| formula | space group | system | functional | remark | computed VBM–CBM gap [eV] | observed |
|---|---|---|---|---|---|---|
| GeSb$_2$Te$_4$ | No. 119 | P = 1 GPa | mBJ | - | 0.00 | - |
| InGaSc2N4 | P3m1 | on the lattice of InGaAl2N4 | PBEsol | - | 1.75 | - |
| LiSi$_4$Sn$_2$ | No. 38 | - | LDA | - | 0.00 | - |
| antifluorite Na$_2$S | No. 225 | under biaxial strain of +1% in the (001) plane, other dimensions fixed | GW (G0W0 from PBE) | - | 4.08 | - |
| AsCa$_2$Cl | No. 156 | biaxial ε$_∥$ = +1.5%, (0001) plane | HSE06@PBE | - | 2.43 | - |
| Sb$_2$SnTe$_4$ | - | 2D sheet | HSE06 | doubtful: the step to a band edge, which was taken from another method's bands, may not hold here | 0.75 | - |
| Nb$_2$S$_8$SnZr | No. 156 | biaxial ε$_∥$ = -0.8%, (0001) plane | GFN1-xTB (tight binding) | doubtful: it relaxed to a cell whose proportions differ from the given one's by over 8% | 0.00 | - |
| MoSe$_2$ | - | 2D sheet, at the lattice parameters of MoS$_2$ | PBE0@PBE | - | 2.52 | - |
| anatase O$_2$Ti | - | - | PBEsol | - | 2.10 | band gap = 3.2 eV (anatase, bulk value) |
| TiSiN2O | Cc | - | HSE06+D3(BJ) | - | 3.81 | - |
| Ag$_3$InO$_2$ | No. 166 | P = 7.5 GPa | HSE03 | - | 0.00 | - |
| LuScO3 | I4/mcm | on the lattice of BiScO3 | HSE06 | - | 3.72 | - |